Simulation summary

PtPdTi in Pnma, orthorhombic by r²SCAN -> quadrupole coupling size (Pd) 61.4 MHz, highest NQR line (Pd) 17.7 MHz
Fe7Ni in I4/mmm by r²SCAN -> elastic constant (C11) 323 GPa, elastic constant (C12) 97.0 GPa, elastic constant (C13) 149 GPa, elastic constant (C33) 261 GPa, elastic constant (C44) 118 GPa, elastic constant (C66) 57.3 GPa
Mo₂EuGe₂N in P4/mmm, tetragonal by r²SCAN -> states at the Fermi level 0.64 per eV per atom
SrCaO₂H₂Cl₂ in P3m1, trigonal by r2SCAN with spin–orbit coupling -> valence spin splitting 0.00 meV, conduction spin splitting 0.00 meV
Pr₉Sb₅O₅ in P4/n, tetragonal by r2SCAN+rVV10 -> shear modulus 38.4 GPa, Young's modulus 98.9 GPa, Poisson ratio 0.29, density 6.63 g/cm³, hydrostatic bulk modulus 78.3 GPa, universal anisotropy index 1.1
TaNbMoCr in F-43m by r²SCAN -> colour CIELAB (L*) 79, colour CIELAB (a*) -1, colour CIELAB (b*) 0.00, colour CIELAB (C*) 1
FeZr₄Se in Pnma, orthorhombic by r²SCAN -> formation energy -0.50 eV/atom
Na2Ni3Cl8 in R-3m by r2SCAN+U shifted to the HSE06 gap -> onset of direct absorption at 1 per μm 4.63 eV, theoretical onset above band gap 0.33 eV, onset of direct absorption at 10 per μm 4.81 eV, direct absorption at 589 nm 0.00 per μm, efficiency of an ideal solar cell 0.5 μm thick by direct absorption 0.0 %
manganous thiocyanate in C2/m, monoclinic by r2SCAN+rVV10 -> net magnetic moment 0.00 μB/atom
K3Pu2Cl8 in Cmmm by r2SCAN+rVV10 -> states at Fermi level with spin-orbit coupling 0.70 per eV per atom
CuErSb₂ in P4/nmm, tetragonal by r²SCAN -> states at the Fermi level per eV per atom of its element (Er 5d) 0.24, states at the Fermi level per eV per atom of its element (Cu 3d) 0.094, states at the Fermi level per eV per atom of its element (Sb 5s) 0.029, states at the Fermi level per eV per atom of its element (Sb 5p) 0.36
In₂Sc₄O₉ in P-3c1, trigonal by r²SCAN -> r2SCAN gap without the coupling 4.44 eV